DFT results

Compound; Case; Theory; Remark; 2D elastic tensor component C11 of one layer [N/m]; 2D elastic tensor component C12 of one layer [N/m]
AbBcBbA BcCaCcB → AbBcBbA CaAbAaC interlayer slide in parallel bilayer WSi2N4; out-of-plane pressure of 8 GPa, stacking labeled bottom to top, anions in uppercase; r²SCAN+rVV10; not checked against measurements; 601.3; 168.4